gaseous BH2(NH3), name: amminedihydridoboron / ωB97M-V//ωB97X-D3(BJ) / H 1s AO contribution to the excess-electron MO (fragmented anion) 84 % / contribution from outside the free atoms' occupied shells to the added electron's orbital in the fragmented anion 9 % / RMS orbital radius r_rms of the additional electron in the fragmented negative ion 1.6 Å